Q: What does a mean-field microkinetic model on rev-vdW-DF2 (worse than guessing on published processes) give for thermal ALD of Co on Co(0001) from CoCl2, then O2, then NH3 (doses: 10 Pa for 2 s then 100 Pa for 10 s then 100 Pa for 10 s, with 5 s purges) (remark: this model missed its lab check; growth may be false or begin too cold, as the functionals may put it too far downhill; may miss an oxide, with no Hubbard U; whether it grows is reversed if a metal atom can join or leave the film with one halogen; rests on which adsorbates are assumed to crowd each other; the film may be impure; by-products leave only because the model's crowding weakens their binding)?
A: The ALD window start temperature (temperature scan 50 to 400 °C) is 300 °C and the atomic layer deposition window, upper temperature (scanned 50–400 °C) is 300 °C.

Q: What does a mean-field microkinetic model on r²SCAN+rVV10//rev-vdW-DF2 (worse than guessing on published processes) give for Ru(EtCp)2 + H$_{2}$O thermal ALD of Ru on an Ru(10-15) substrate (doses: 10 Pa for 2 s then 100 Pa for 10 s, with 5 s purges) (remark: this model missed its lab check; every site acts as a step edge in the model; the precursor already loosens a ligand as it lands; the model has no sink for the precursor's carbon, so any that stays limits growth)?
A: The ALD window start temperature (temperature scan 50 to 400 °C) is 275 °C.

Task: estimate the a mean-field microkinetic model on r²SCAN+rVV10//rev-vdW-DF2 (worse than guessing on published processes) result for thermal ALD of Rh on Rh(111) from Rh(Me-amd)(CO)2, then O3, then H2 (doses: 10 Pa for 2 s then 100 Pa for 10 s then 100 Pa for 10 s, with 5 s purges, Me-amd: N,N'-dimethylacetamidinate) (remark: this model missed its lab check; depends on steps whose barriers are unknown; the model has no sink for the precursor's carbon, so any that stays limits growth; the slab's lower magnetic state isn't used; the window has gaps).
Answer: ALD window start temperature (temperature scan 50 to 400 °C) 175 °C

Q: What does a mean-field microkinetic model on r²SCAN+rVV10//rev-vdW-DF2 (worse than guessing on published processes) give for thermal ALD growth of Ir on Ir(111) with [Ir(η⁵-C5H4Me)(η⁴-1,5-C8H12)] in the first half-cycle and H$_{2}$ in the second (doses: 10 Pa for 2 s then 100 Pa for 10 s, with 5 s purges, cod: 1,5-cyclooctadiene) (remark: this model missed its lab check; the model has no sink for the precursor's carbon, so any that stays limits growth)?
A: The ALD window start temperature (temperature scan 50 to 400 °C) is 325 °C.

Q: What does a mean-field microkinetic model on r²SCAN+rVV10//rev-vdW-DF2 (worse than guessing on published processes) give for RhSi thermal ALD with sequential RhH(PF$_{3}$)$_{4}$, SiCl$_{4}$ and H$_{2}$ pulses on Si-terminated RhSi(011) (MnP-type cell with b < a < c) (doses: 10 Pa for 2 s then 100 Pa for 10 s then 100 Pa for 10 s, with 5 s purges) (remark: this model missed its lab check; growth from the precursor alone may be false)?
A: The ALD window start temperature (temperature scan 50 to 400 °C) is 400 °C and the atomic layer deposition window, upper temperature (scanned 50–400 °C) is 400 °C.

Task: estimate the a mean-field microkinetic model on RPBE//rev-vdW-DF2 (worse than guessing on published processes) result for ABC-type thermal ALD of Mo on Mo(110) (A = MoCl$_{4}$, B = HI, C = H$_{2}$) (doses: 10 Pa for 2 s then 100 Pa for 10 s then 100 Pa for 10 s, with 5 s purges) (remark: this model missed its lab check).
Answer: ALD window start temperature (temperature scan 50 to 400 °C) 225 °C and atomic layer deposition window, upper temperature (scanned 50–400 °C) 350 °C